Q: What does transition-state theory on ωB97M-V//r2SCAN+rVV10 give for HfCl4 adsorbed on hydroxylated rutile SnO2(110) carrying 4.7 terminal OH per nm² and 4.7 bridging OH per nm² (1.29 nm² cell) (remark: not checked against measurements; sensitive to the slab's thickness)?
A: The Arrhenius activation energy of molecular desorption (250 °C) is 2.06 eV, the log10 of the rate constant of molecular desorption in s⁻¹ (150 °C) is -7.8, the log10 of the rate constant of molecular desorption in s⁻¹ (250 °C) is -3.1, the log10 of the rate constant of molecular desorption in s⁻¹ (350 °C) is 0.1 and the log10 of the rate constant of molecular desorption in s⁻¹ (450 °C) is 2.3.

Q: What does transition-state theory on rev-vdW-DF2//r2SCAN+rVV10 give for pyridine adsorbed on clean c-TaN(100), distorted (1.54 nm² cell) (remark: not checked against measurements; a structure isn't fully relaxed; its electronic state is in doubt; the ideal slab's distortion is peculiar to this cell)?
A: The Arrhenius activation energy of molecular desorption (250 °C) is 2.19 eV, the log10 of the rate constant of molecular desorption in s⁻¹ (150 °C) is -7.5, the log10 of the rate constant of molecular desorption in s⁻¹ (250 °C) is -2.5, the log10 of the rate constant of molecular desorption in s⁻¹ (350 °C) is 0.8 and the log10 of the rate constant of molecular desorption in s⁻¹ (450 °C) is 3.2.